Computed values

We ran r2SCAN+rVV10 on a single Ir adatom on Mo(110) under 3% of biaxial tension and found that its adatom–Mo bond length (shortest) at the lowest-barrier diffusion transition state is 2.37 Å, its height h at the TS of the most favorable hop, above the top atom of the clean surface is 1.79 Å, its Bader charge at the transition state for the most favourable hop is -0.86 e and its unsigned Hirshfeld spin moment of the adatom in the transition state for the easiest hop is 0.00 μB.